First-principles data

crystal & symmetry & system & theory & density of states within about 0.4 eV of the Fermi energy [states/eV per atom] \\
\hline
Hf4C2SbTe & P-6m2 & Si replacing C (Si_C), 1/8 substitution & HISS & 0.260 \\
SnGa2Y5 & Fmmm & In replacing Sn (In_Sn), 1/4 substitution & HSE06 & 0.692 \\